Compound  Space group  Functional  Electron effective mass [electron masses]
BeZn₂CdTe₄  P4̄2m, #111  PBEsol+U  0.12